Crystal; System; Functional; Remark; Defect formation energy ΔHD,q (q = +7, EF = EV) [eV]
tetragonal germania; phosphorus substituting for oxygen (P_O), with the pure elements as reservoirs; DFT-HSE06; "an unsure finite-size correction; not checked against measurements"; -6.21